Relaxed structures from a DFT study of an Al vacancy near the interface of Si3N4 on the polar faces of Al0.25Ga0.75N

They can include metastable forms and reference structures, such as a clean host or a free molecule. Learned potentials proposed many of the starting structures, and made any amorphous part.

A periodic cell (Al19Ga55H21N146Si50, charge +1), relaxed in r2SCAN:
291
Lattice="11.4786 0 0 -0.4415 11.4701 0 -0.3003 -0.2072 23.7841" pbc="T T T"
H 7.242 10.403 0.018
N 10.709 0.666 0.052
N 0.523 0.965 0.142
N 0.033 6.621 0.548
N 9.148 4.454 0.71
N 6.938 2.021 0.799
N 3.777 2.729 0.81
N 6.063 5.043 0.768
N 4.222 11.118 0.772
N 1.337 0.358 0.939
N 0.773 3.621 0.876
N 8.263 7.395 0.915
N 5.228 8.084 0.908
N 2.092 8.929 0.853
N 10.54 9.529 0.851
N 3.103 5.835 0.971
N 7.468 10.483 1.001
Al 9.3 10.863 1.287
Ga 6.499 0.308 1.433
Ga 3.247 0.957 1.376
Ga 8.497 2.771 1.408
Ga 5.596 3.228 1.401
Ga 2.511 4.127 1.442
Ga 10.974 4.846 1.416
Ga 7.786 5.629 1.45
Ga 1.768 7.044 1.375
Ga 10.113 7.747 1.355
Al 4.754 6.303 1.454
Ga 6.97 8.677 1.534
Ga 3.875 9.353 1.494
Al 0.731 10.043 1.505
N 9.262 10.976 3.202
N 3.361 0.956 3.318
N 8.818 2.519 3.289
N 10.951 4.825 3.339
N 10.083 7.818 3.314
N 6.482 0.225 3.368
N 5.631 3.318 3.359
N 2.535 4.046 3.406
N 7.801 5.549 3.372
N 4.812 6.343 3.376
N 1.711 7.126 3.377
N 6.941 8.645 3.442
N 3.872 9.332 3.416
N 0.837 10.096 3.36
Ga 10.249 1.274 3.93
Al 3.021 5.833 3.922
Ga 1.585 0.483 3.995
Ga 6.97 2.011 3.967
Ga 3.856 2.754 3.98
Ga 0.776 3.482 3.981
Ga 9.196 4.321 3.993
Al 6.061 5.063 3.985
Ga -0.04 6.596 4.02
Ga 8.303 7.351 3.993
Al 5.206 8.096 4.016
Al 2.128 8.856 4.022
Ga 10.512 9.631 3.956
Ga 7.447 10.471 3.965
Ga 4.281 11.157 4.017
N 2.985 5.844 5.847
N 1.673 0.459 5.933
N 10.096 1.235 5.888
N 6.975 1.964 5.91
N 3.878 2.741 5.917
N 0.76 3.537 5.935
N 9.236 4.308 5.921
N 6.089 5.044 5.862
N 8.316 7.364 5.92
N 5.179 8.141 5.891
N 2.15 8.854 5.91
N 10.518 9.649 5.89
N 7.413 10.47 5.909
N -0.042 6.557 5.96
N 4.343 11.143 5.964
Al 6.529 0.216 6.533
Ga 8.755 2.499 6.521
Ga 5.649 3.264 6.543
Ga 2.561 4.052 6.531
Al 10.971 4.803 6.544
Ga 7.851 5.563 6.517
Ga 4.76 6.328 6.524
Al 1.712 7.093 6.509
Ga 10.096 7.869 6.55
Ga 6.964 8.654 6.512
Al 3.881 9.373 6.531
Ga 9.199 10.926 6.55
Ga 3.442 0.968 6.589
Ga 0.367 1.743 6.605
Ga 0.814 10.134 6.579
N 6.525 0.215 8.43
N 10.986 4.789 8.43
N 7.817 5.555 8.442
N 1.721 7.095 8.39
N 6.939 8.63 8.448
N 3.916 9.334 8.414
N 3.413 1.001 8.537
N 8.75 2.5 8.456
N 5.619 3.284 8.492
N 2.605 4.005 8.486
N 4.82 6.319 8.477
N 10.098 7.91 8.482
N 0.837 10.189 8.537
N 9.205 10.917 8.494
N 0.409 1.701 8.555
Ga 9.191 4.312 9.041
Ga -0.045 6.603 9.041
Ga 8.306 7.362 9.028
Al 5.216 8.094 9.037
Ga 10.076 1.234 9.129
Ga 6.971 1.997 9.098
Al 3.891 2.757 9.119
Al 6.098 5.034 9.061
Ga 3.016 5.814 9.101
Ga 2.151 8.855 9.128
Ga 7.42 10.411 9.093
Ga 4.303 11.134 9.083
Al 1.711 0.451 9.192
Ga 0.838 3.52 9.155
Ga 10.548 9.693 9.207
N 6.125 4.999 10.949
N 8.341 7.38 10.931
N 5.21 8.088 10.92
N 3.899 2.762 11.011
N 9.19 4.312 10.958
N 2.964 5.839 11.043
N -0.019 6.641 10.958
N 7.429 10.411 11.047
N 4.26 11.048 11.016
N 1.684 0.451 11.109
N 10.063 1.294 11.064
N 7.035 1.979 11.062
N 0.817 3.494 11.146
N 2.181 8.802 11.086
N 10.555 9.753 11.217
Ga 10.963 4.866 11.538
Ga 6.464 0.166 11.598
Al 8.781 2.579 11.585
Ga 5.667 3.227 11.641
Ga 7.856 5.62 11.594
Ga 4.782 6.274 11.564
Ga 10.097 7.898 11.614
Ga 6.982 8.597 11.573
Al 3.929 9.266 11.621
Ga 3.473 0.967 11.728
Al 0.347 1.705 11.668
Al 1.67 7.067 11.685
Ga 2.605 4.057 11.796
Ga 9.127 11.023 11.772
Ga 0.945 10.111 11.879
H 0.216 1.506 13.244
H 3.72 1.122 13.3
N 6.101 0.006 13.427
N 8.937 2.945 13.387
N 10.794 5.197 13.461
N 8.076 5.77 13.506
N 5.017 6.112 13.456
N 9.999 7.814 13.504
N 6.988 8.286 13.457
N 1.4 7.142 13.555
N 4.068 8.688 13.563
N 5.587 3.14 13.729
N 2.965 4.278 13.663
N 9.028 -0.011 13.801
N 1.595 9.821 13.808
H 6.562 3.391 13.938
H -0.013 4.53 13.877
Si 9.147 4.563 13.942
Si 8.401 7.415 14.015
H 4.265 9.623 13.96
Si -0.208 6.836 14.124
Si 5.499 7.618 14.05
Si 4.569 4.658 14.214
H 0.46 2.654 14.291
Si 2.394 8.331 14.32
H 9.332 10.965 14.351
Si 5.62 1.343 14.455
Si 6.965 11.175 14.489
Si 8.846 1.717 14.563
N 0.567 3.387 15.006
Si 2.188 3.899 15.126
Si 0.92 10.597 15.099
N 7.273 1.379 15.151
N 1.55 0.801 15.359
N 10.691 10.639 15.504
N 9.206 4.311 15.609
N 3.391 2.741 15.71
N 8.473 7.854 15.722
N 4.673 0.464 15.773
N 10.111 1.831 15.753
N 5.699 7.653 15.762
N 6.598 10.173 15.796
N 4.728 4.842 15.944
N -0.373 6.787 15.876
Si 10.627 3.453 16.023
N 2.818 8.037 16.012
Si -0.08 0.803 16.099
Si 3.041 1.178 16.136
H 9.05 5.106 16.215
N 1.964 5.249 16.256
Si 7.045 8.585 16.304
N 1.296 10.017 16.743
Si 4.564 3.351 16.836
Si 9.815 7.579 16.754
Si 4.382 7.929 16.755
Si 5.277 10.861 16.781
H 6.447 2.065 16.927
Si 0.511 5.747 17.011
Si 3.462 5.398 17.053
Si -0.358 10.192 17.128
N 4.251 9.575 17.391
N 11.08 4.21 17.464
Si 2.515 9.159 17.453
N 5.723 2.372 17.584
H 6.809 6.057 17.706
N -0.125 0.316 17.82
N 2.611 1.353 17.783
N 10.316 8.914 17.791
N 6.864 0.117 18.036
N 9.403 6.435 17.952
N 4.068 6.703 17.961
N 7.09 8.764 18.02
N 3.526 4.011 18.055
H 2.041 0.623 18.183
H 8.761 2.142 18.388
N 0.612 6.733 18.457
Si 7.931 5.997 18.656
Si 7.385 10.358 18.739
Si 2.693 2.741 18.775
N 9.623 2.203 18.925
Si 10.056 3.887 18.889
Si 5.933 1.277 19.006
Si 10.373 0.694 19.2
N 8.353 4.43 19.196
Si 10.571 6.503 19.235
N 2.114 8.84 19.195
N 8.996 10.676 19.338
Si 10.125 9.295 19.493
Si 6.511 8.125 19.581
Si 4.278 6.278 19.681
N 5 -0.067 19.821
N 1.316 3.039 19.788
Si 1.613 7.256 19.805
N 10.918 4.96 19.936
N 3.827 2.305 19.973
N 5.441 4.904 20.028
N 2.577 5.856 20.145
N 7.506 6.863 20.118
N 4.903 7.927 20.137
N 6.416 2.468 20.246
N 9.911 7.771 20.183
N 6.656 9.755 20.189
Si 7.117 4.046 20.295
N 2.162 0.318 20.354
Si 1.725 10.062 20.426
Si 1.118 4.638 20.48
N -0.018 9.889 20.46
Si 3.79 0.745 20.641
Si 4.907 3.372 20.61
Si 4.791 9.732 20.663
N 11.02 0.973 20.877
Si 1.161 1.623 20.862
H -0.371 10.729 20.932
Si 8.705 7.368 21.334
N 0.708 7.343 21.434
H 0.16 8.203 21.396
N 3.141 9.877 21.538
Si 7.269 10.085 21.788
H 7.577 0.92 21.931
N 8.38 0.288 22.002
N 7.348 4.31 22.045
Si 9.867 1.206 22.214
N 0.742 4.772 22.183
N 9.544 6.004 22.231
N 8.221 8.744 22.204
N 4.086 0.954 22.324
N 4.521 3.66 22.268
N 5.536 10.147 22.285
N 1.72 2.32 22.35
H 5.493 6.163 22.397
N 10.078 2.955 22.474
Si -0.16 6.2 22.508
Si 8.954 4.373 22.695
Si 5.767 4.766 22.786
Si 4.044 10.837 22.797
Si 3.42 2.435 22.858
Si 0.39 3.289 22.985
H 1.842 8.7 23.613
H 10.194 9.311 23.61
H 7.929 7.359 23.686
H 4.956 7.929 23.67

A periodic cell (Al19Ga55H21N146Si50, charge +2, net moment 1 μB), relaxed in r2SCAN:
291
Lattice="11.4786 0 0 -0.4415 11.4701 0 -0.3003 -0.2072 23.7841" pbc="T T T"
H 7.347 10.252 0.009
N 0.9 1.124 0.337
N 9.986 1.084 0.304
N 0.042 6.668 0.533
N 9.182 4.404 0.676
N 7.002 1.994 0.812
N 3.827 2.729 0.82
N 0.789 3.65 0.837
N 6.099 5.037 0.765
N 2.14 8.906 0.822
N 10.559 9.677 0.809
N 4.291 11.073 0.761
N 1.543 0.353 0.87
N 8.293 7.358 0.913
N 5.245 8.043 0.907
N 3.127 5.81 0.966
N 7.47 10.385 1.004
Ga 8.815 2.46 1.183
Ga 10.118 7.821 1.317
Al 9.24 10.986 1.283
Ga 6.603 0.274 1.396
Ga 5.73 3.223 1.4
Ga 2.532 4.109 1.449
Ga 10.959 4.848 1.403
Ga 7.852 5.551 1.446
Ga 1.79 7.014 1.362
Ga 3.663 0.99 1.522
Al 4.781 6.271 1.459
Ga 3.921 9.315 1.499
Al 0.777 9.945 1.502
Ga 6.987 8.614 1.551
N 8.874 2.485 3.228
N 9.267 10.964 3.214
N 10.982 4.816 3.327
N 10.115 7.835 3.282
N 0.866 10.123 3.325
N 6.521 0.201 3.35
N 3.435 0.952 3.381
N 5.677 3.31 3.359
N 2.568 4.037 3.407
N 7.839 5.532 3.369
N 4.836 6.325 3.379
N 1.736 7.13 3.364
N 3.902 9.32 3.417
N 6.963 8.614 3.456
Ga 10.223 1.255 3.935
Ga 7.045 2.001 3.912
Ga 9.217 4.267 3.949
Al 3.044 5.83 3.919
Ga 10.525 9.642 3.942
Ga 1.595 0.527 3.995
Ga 3.914 2.781 4.008
Ga 0.809 3.479 3.981
Al 6.101 5.053 3.982
Ga -0.023 6.593 3.996
Ga 8.34 7.33 3.98
Al 5.231 8.072 4.022
Al 2.154 8.859 4.017
Ga 7.471 10.444 3.965
Ga 4.352 11.125 4.049
N 3.004 5.837 5.845
N 1.704 0.455 5.929
N 10.125 1.222 5.894
N 7.006 1.949 5.885
N 3.906 2.74 5.934
N 0.785 3.529 5.934
N 9.26 4.29 5.899
N 6.113 5.036 5.862
N -0.022 6.551 5.942
N 8.345 7.352 5.911
N 5.197 8.127 5.896
N 2.169 8.85 5.902
N 10.547 9.644 5.878
N 7.436 10.453 5.911
N 4.375 11.127 5.981
Al 6.563 0.21 6.529
Ga 8.777 2.49 6.508
Ga 5.69 3.25 6.533
Ga 2.581 4.048 6.532
Al 10.986 4.795 6.524
Ga 7.883 5.548 6.499
Ga 4.781 6.313 6.52
Al 1.728 7.085 6.498
Ga 10.12 7.863 6.535
Ga 6.987 8.638 6.503
Al 3.902 9.359 6.534
Ga 9.222 10.913 6.543
Ga 3.469 0.96 6.585
Ga 0.391 1.735 6.6
Ga 0.836 10.131 6.571
N 6.543 0.206 8.43
N 10.999 4.781 8.419
N 7.833 5.544 8.432
N 1.734 7.086 8.386
N 6.951 8.618 8.444
N 3.927 9.322 8.417
N 3.43 0.992 8.537
N 8.767 2.49 8.45
N 5.639 3.273 8.491
N 2.619 3.996 8.491
N 4.831 6.306 8.48
N 10.113 7.903 8.472
N 0.852 10.182 8.531
N 9.221 10.907 8.49
N 0.425 1.692 8.554
Ga 9.204 4.301 9.027
Al 6.114 5.024 9.048
Ga -0.035 6.594 9.029
Ga 8.32 7.351 9.012
Al 5.229 8.082 9.029
Ga 10.09 1.225 9.12
Ga 6.991 1.987 9.089
Al 3.909 2.746 9.105
Ga 0.845 3.512 9.14
Ga 3.027 5.805 9.094
Ga 2.16 8.847 9.119
Ga 7.436 10.399 9.08
Ga 4.32 11.124 9.071
Al 1.725 0.443 9.185
Ga 10.562 9.683 9.194
N 9.196 4.303 10.949
N 6.131 4.992 10.947
N 8.345 7.373 10.92
N 5.211 8.075 10.916
N 3.91 2.75 11.012
N -0.015 6.633 10.95
N 7.437 10.401 11.04
N 4.268 11.037 11.009
N 1.691 0.444 11.107
N 10.072 1.286 11.061
N 7.043 1.969 11.062
N 0.823 3.488 11.144
N 2.969 5.823 11.056
N 2.181 8.791 11.084
N 10.56 9.745 11.208
Ga 10.962 4.861 11.527
Ga 6.473 0.154 11.583
Al 8.79 2.57 11.579
Ga 5.683 3.22 11.618
Ga 7.868 5.614 11.576
Ga 4.792 6.264 11.55
Ga 10.097 7.893 11.598
Ga 6.985 8.589 11.556
Al 3.929 9.256 11.606
Ga 3.482 0.946 11.717
Al 0.353 1.697 11.663
Ga 2.612 4.032 11.748
Al 1.667 7.06 11.676
Ga 9.134 11.014 11.758
Ga 0.94 10.103 11.866
H 0.23 1.53 13.244
H 3.727 1.12 13.293
N 6.109 -0.004 13.415
N 8.928 2.942 13.385
N 10.772 5.2 13.45
N 6.968 8.278 13.444
N 8.053 5.767 13.496
N 4.986 6.105 13.461
N 9.985 7.812 13.491
N 1.4 7.115 13.557
N 4.049 8.685 13.555
N 5.592 3.135 13.749
N 2.993 4.239 13.699
N 9.033 -0.014 13.798
N 1.558 9.807 13.811
H 6.576 3.372 13.936
H -0.043 4.53 13.867
Si 9.128 4.563 13.936
H 4.25 9.62 13.949
Si 8.386 7.413 14.004
Si 5.48 7.628 14.044
Si -0.228 6.833 14.117
Si 4.626 4.65 14.246
H 0.446 2.672 14.29
Si 2.377 8.331 14.32
Si 5.642 1.328 14.437
H 9.336 10.965 14.351
Si 6.972 11.165 14.478
Si 8.846 1.712 14.558
N 0.535 3.414 15.002
N 7.273 1.369 15.147
Si 0.889 10.6 15.099
Si 2.124 3.951 15.172
N 1.53 0.808 15.357
N 10.667 10.656 15.522
N 9.179 4.323 15.605
N 3.32 2.794 15.728
N 8.454 7.857 15.707
N 4.658 0.502 15.751
N 10.098 1.844 15.76
N 5.678 7.653 15.753
N 6.579 10.173 15.785
N -0.394 6.795 15.866
Si 10.594 3.469 16.032
N 4.735 4.844 15.965
N 2.801 8.045 16.009
Si -0.104 0.812 16.127
Si 3.024 1.179 16.112
H 9.017 5.12 16.207
N 1.947 5.291 16.262
Si 7.028 8.584 16.295
Si 9.793 7.589 16.746
Si 4.367 7.946 16.749
N 1.278 10.03 16.739
Si 5.267 10.876 16.77
H 6.431 2.072 16.928
Si 4.564 3.369 16.862
Si 0.477 5.772 17.017
Si 3.448 5.42 17.064
Si -0.373 10.203 17.144
Si 2.497 9.175 17.448
N 4.231 9.597 17.37
N 11.069 4.221 17.465
N 5.699 2.368 17.582
H 6.795 6.059 17.701
N 2.597 1.375 17.766
N 10.294 8.919 17.781
N -0.137 0.326 17.852
N 9.385 6.442 17.941
N 6.842 0.126 18.024
N 3.487 4.01 18.042
N 4.06 6.719 17.956
N 7.069 8.763 18.004
H 1.935 0.682 18.096
N 0.59 6.759 18.447
H 8.736 2.146 18.473
Si 7.915 6.003 18.653
Si 7.361 10.359 18.725
Si 2.655 2.743 18.795
Si 10.045 3.895 18.903
Si 5.918 1.274 19.016
N 9.63 2.213 18.954
N 8.34 4.434 19.188
Si 10.55 6.522 19.229
N 2.1 8.859 19.179
Si 10.346 0.692 19.262
N 8.969 10.674 19.325
Si 10.097 9.303 19.482
Si 6.486 8.126 19.569
Si 4.262 6.291 19.685
N 4.965 -0.049 19.811
N 1.275 3.04 19.805
Si 1.595 7.278 19.793
N 10.907 4.986 19.928
N 3.79 2.324 19.986
N 5.413 4.913 20.012
N 2.554 5.866 20.116
N 7.488 6.873 20.11
N 4.876 7.931 20.13
N 6.387 2.484 20.232
N 9.889 7.785 20.171
N 6.612 9.756 20.157
N 2.122 0.338 20.347
Si 7.107 4.053 20.294
N -0.043 9.903 20.436
Si 1.696 10.079 20.409
Si 1.098 4.664 20.467
Si 3.752 0.755 20.64
Si 4.888 3.384 20.609
Si 4.764 9.735 20.645
Si 1.099 1.617 20.89
H -0.406 10.729 20.933
N 10.966 0.945 20.979
Si 8.686 7.401 21.328
N 0.702 7.384 21.411
H 0.152 8.243 21.365
N 3.11 9.89 21.52
Si 7.237 10.127 21.741
N 8.288 0.332 21.827
H 7.462 0.917 21.985
N 7.347 4.329 22.032
N 0.76 4.834 22.169
N 9.538 6.052 22.222
N 8.205 8.794 22.169
N 4.039 0.946 22.331
Si 9.725 1.263 22.331
N 4.515 3.659 22.27
N 5.508 10.146 22.254
N 1.677 2.322 22.376
N 10.098 3.041 22.373
H 5.472 6.156 22.396
Si -0.166 6.25 22.495
Si 8.965 4.411 22.683
Si 5.774 4.765 22.792
Si 4.037 10.831 22.778
Si 3.418 2.44 22.87
Si 0.357 3.363 22.94
H 1.894 8.662 23.583
H 10.201 9.427 23.568
H 7.93 7.296 23.685
H 4.982 7.891 23.67

A periodic cell (Al19Ga55H21N146Si50, charge +2, net moment 1 μB), relaxed in r2SCAN:
291
Lattice="11.4786 0 0 -0.4415 11.4701 0 -0.3003 -0.2072 23.7841" pbc="T T T"
H 7.335 10.282 0.01
N 10.016 1.108 0.309
N 0.043 6.668 0.53
N 9.181 4.409 0.674
N 7.001 2.001 0.808
N 3.826 2.732 0.826
N 0.791 3.662 0.828
N 6.094 5.042 0.763
N 2.144 8.92 0.806
N 10.561 9.69 0.789
N 4.282 11.084 0.765
N 8.296 7.367 0.91
N 5.249 8.052 0.906
N 1.487 0.494 0.953
N 3.126 5.822 0.966
N 7.473 10.403 1.004
Ga 8.812 2.467 1.178
N 0.707 1.25 1.324
Ga 10.123 7.834 1.31
Al 9.247 11.002 1.277
Ga 6.596 0.285 1.401
Ga 5.726 3.226 1.399
Ga 2.538 4.119 1.447
Ga 10.956 4.857 1.401
Ga 7.849 5.56 1.441
Ga 1.789 7.028 1.358
Ga 3.634 0.992 1.526
Al 4.782 6.28 1.457
Ga 6.992 8.627 1.546
Ga 3.923 9.324 1.498
Al 0.786 9.982 1.454
N 8.876 2.494 3.225
N 9.273 10.976 3.209
N 10.984 4.825 3.324
N 10.119 7.847 3.275
N 0.876 10.143 3.293
N 6.524 0.21 3.353
N 3.44 0.962 3.392
N 5.679 3.318 3.358
N 2.569 4.045 3.405
N 7.841 5.542 3.365
N 4.837 6.334 3.377
N 1.738 7.141 3.359
N 3.905 9.329 3.415
N 6.966 8.624 3.452
Ga 10.22 1.265 3.942
Ga 7.046 2.011 3.913
Ga 9.218 4.276 3.947
Al 3.046 5.839 3.916
Ga 10.536 9.655 3.929
Ga 1.616 0.522 4.02
Ga 3.917 2.789 4.01
Ga 0.81 3.489 3.988
Al 6.103 5.061 3.979
Ga -0.021 6.603 3.992
Ga 8.343 7.34 3.974
Al 5.234 8.081 4.019
Al 2.153 8.872 4.005
Ga 7.476 10.452 3.962
Ga 4.356 11.136 4.051
N 3.006 5.845 5.843
N 1.709 0.459 5.945
N 10.126 1.229 5.899
N 7.008 1.957 5.886
N 3.909 2.748 5.936
N 0.787 3.538 5.939
N 9.262 4.297 5.897
N 6.116 5.044 5.86
N -0.02 6.559 5.939
N 8.348 7.36 5.907
N 5.199 8.134 5.893
N 2.17 8.86 5.894
N 10.554 9.652 5.869
N 7.44 10.46 5.91
N 4.379 11.134 5.984
Al 6.567 0.216 6.529
Ga 8.778 2.499 6.51
Ga 5.692 3.258 6.534
Ga 2.584 4.056 6.534
Al 10.987 4.804 6.525
Ga 7.885 5.556 6.497
Ga 4.783 6.32 6.518
Al 1.73 7.094 6.495
Ga 10.123 7.871 6.531
Ga 6.99 8.645 6.501
Al 3.904 9.366 6.532
Ga 9.227 10.918 6.542
Ga 3.478 0.968 6.591
Ga 0.392 1.744 6.604
Ga 0.838 10.134 6.576
N 6.546 0.211 8.43
N 11.001 4.788 8.419
N 7.835 5.55 8.431
N 1.736 7.092 8.384
N 6.953 8.623 8.443
N 3.928 9.327 8.415
N 3.434 0.998 8.541
N 8.769 2.496 8.452
N 5.641 3.278 8.492
N 2.621 4.002 8.493
N 4.833 6.311 8.478
N 10.115 7.91 8.469
N 0.854 10.187 8.535
N 9.224 10.912 8.489
N 0.427 1.698 8.557
Ga 9.206 4.307 9.027
Al 6.117 5.029 9.048
Ga -0.033 6.601 9.028
Ga 8.323 7.357 9.011
Al 5.231 8.087 9.028
Ga 10.092 1.23 9.121
Ga 6.993 1.992 9.09
Al 3.911 2.753 9.108
Ga 0.847 3.519 9.141
Ga 3.029 5.812 9.093
Ga 2.163 8.851 9.121
Ga 7.439 10.403 9.08
Ga 4.323 11.128 9.072
Al 1.728 0.448 9.187
Ga 10.564 9.688 9.196
N 9.197 4.306 10.949
N 6.133 4.996 10.947
N 8.347 7.377 10.92
N 5.212 8.078 10.917
N 3.912 2.755 11.014
N -0.014 6.637 10.95
N 7.439 10.404 11.04
N 4.27 11.04 11.01
N 1.694 0.447 11.11
N 10.073 1.289 11.062
N 7.044 1.972 11.063
N 0.824 3.493 11.144
N 2.97 5.827 11.056
N 2.183 8.794 11.085
N 10.562 9.748 11.209
Ga 10.963 4.865 11.527
Ga 6.475 0.156 11.584
Al 8.791 2.573 11.579
Ga 5.685 3.224 11.62
Ga 7.869 5.617 11.576
Ga 4.794 6.267 11.552
Ga 10.098 7.896 11.6
Ga 6.987 8.592 11.557
Al 3.931 9.259 11.608
Ga 3.485 0.95 11.717
Al 0.354 1.701 11.663
Ga 2.613 4.036 11.749
Al 1.668 7.063 11.677
Ga 9.136 11.017 11.76
Ga 0.943 10.106 11.868
H 0.231 1.533 13.244
H 3.737 1.124 13.294
N 6.109 -0.007 13.416
N 8.928 2.943 13.386
N 6.969 8.278 13.446
N 10.772 5.2 13.45
N 8.054 5.768 13.497
N 4.986 6.104 13.463
N 9.985 7.813 13.492
N 1.4 7.115 13.557
N 4.049 8.684 13.557
N 2.993 4.238 13.7
N 9.033 -0.014 13.799
N 5.592 3.135 13.75
N 1.559 9.806 13.812
H 6.575 3.372 13.94
H -0.043 4.53 13.867
Si 9.128 4.563 13.936
Si 8.386 7.414 14.005
Si 5.48 7.627 14.046
H 4.25 9.619 13.952
Si -0.228 6.833 14.118
Si 4.625 4.649 14.248
H 0.445 2.672 14.289
Si 2.377 8.33 14.322
Si 5.639 1.326 14.436
H 9.336 10.965 14.352
Si 6.972 11.163 14.48
Si 8.845 1.711 14.558
N 0.533 3.412 15.001
N 7.271 1.368 15.146
Si 0.888 10.596 15.101
Si 2.123 3.949 15.173
N 1.527 0.805 15.357
N 10.665 10.652 15.522
N 9.179 4.322 15.606
N 3.317 2.791 15.729
N 8.453 7.856 15.709
N 4.656 0.499 15.752
N 10.097 1.841 15.76
N 5.678 7.651 15.755
N 6.579 10.171 15.787
N -0.395 6.792 15.867
Si 10.594 3.466 16.032
N 4.733 4.84 15.968
N 2.8 8.041 16.01
Si -0.106 0.808 16.127
Si 3.022 1.176 16.112
H 9.018 5.117 16.21
N 1.946 5.289 16.262
Si 7.026 8.582 16.297
Si 9.791 7.586 16.748
N 1.276 10.026 16.74
Si 4.366 7.942 16.751
Si 5.265 10.874 16.773
H 6.429 2.07 16.933
Si 4.561 3.364 16.865
Si 0.476 5.768 17.017
Si 3.445 5.416 17.067
Si -0.376 10.199 17.144
N 4.229 9.594 17.371
N 11.068 4.216 17.466
Si 2.495 9.171 17.45
N 5.695 2.365 17.586
H 6.795 6.053 17.701
N 2.591 1.37 17.765
N 10.291 8.916 17.783
N -0.141 0.321 17.852
N 9.385 6.436 17.942
N 6.838 0.123 18.028
N 3.481 4.004 18.043
N 4.059 6.714 17.959
N 7.066 8.761 18.007
H 1.933 0.674 18.096
N 0.589 6.756 18.446
H 8.738 2.142 18.462
Si 7.915 5.998 18.654
Si 7.357 10.356 18.729
Si 2.653 2.734 18.798
Si 10.043 3.89 18.905
Si 5.912 1.27 19.022
N 9.627 2.208 18.951
N 8.338 4.43 19.193
Si 10.55 6.516 19.23
N 2.1 8.853 19.182
Si 10.343 0.688 19.261
N 8.966 10.669 19.33
Si 10.095 9.299 19.485
Si 6.485 8.122 19.573
Si 4.26 6.285 19.688
N 4.964 -0.06 19.816
N 1.284 3.029 19.823
Si 1.595 7.272 19.793
N 10.91 4.98 19.928
N 3.798 2.311 19.978
N 5.408 4.906 20.016
N 2.553 5.859 20.116
N 7.487 6.867 20.111
N 4.876 7.925 20.133
N 6.386 2.479 20.238
N 9.888 7.779 20.171
N 6.612 9.751 20.163
N 2.122 0.329 20.346
Si 7.102 4.048 20.297
N -0.045 9.895 20.441
Si 1.696 10.071 20.414
Si 1.101 4.654 20.468
Si 3.751 0.747 20.64
Si 4.883 3.376 20.615
Si 4.763 9.729 20.651
Si 1.097 1.599 20.905
H -0.408 10.719 20.94
N 10.961 0.938 20.974
Si 8.686 7.392 21.327
N 0.702 7.373 21.411
H 0.151 8.232 21.367
N 3.11 9.882 21.526
Si 7.238 10.116 21.748
N 8.297 0.32 21.859
N 7.337 4.33 22.034
H 7.475 0.897 22.068
N 0.763 4.818 22.169
N 9.539 6.045 22.22
N 8.205 8.782 22.172
N 4.042 0.944 22.329
Si 9.74 1.265 22.33
N 4.493 3.653 22.273
N 5.508 10.142 22.261
N 1.639 2.259 22.418
N 10.088 3.043 22.365
H 5.452 6.151 22.393
Si -0.164 6.238 22.492
Si 8.957 4.41 22.68
Si 5.757 4.762 22.79
Si 4.034 10.83 22.781
Si 3.397 2.423 22.879
Si 0.346 3.344 22.933
H 10.183 9.433 23.549
H 1.913 8.667 23.567
H 7.931 7.311 23.683
H 4.984 7.901 23.669
